Calculated properties

PBEsol on HSE06 geometries run on 3C-SiC (F-43m), Mo on Si's site, 3C polytype, charge 0, spin 1, about Td symmetry, nucleus: Si with 4 C at 1.88 to 1.89 Å, 5.34 Å from the atom with the most spin, mean of 12 alike (remark: the isotropic part lacks core polarization) finished: isotropic ²⁹Si hyperfine coupling a = -1.23 MHz, axial ²⁹Si hyperfine coupling b (A∥ = a + 2b) = -0.09 MHz
DFT-HSE06 run on Si-I, (Zn_{Si} + Li_{i}) complex, charge 0, spin 1/2, about C1 symmetry, nucleus: Si with 4 Si at 2.36 to 2.37 Å, 7.69 Å from the atom with the most spin (remark: probably depends on the cell's size; the isotropic part lacks core polarization) finished: isotropic ²⁹Si hyperfine coupling a = -7.54 MHz, axial ²⁹Si hyperfine coupling b (A∥ = a + 2b) = -3.49 MHz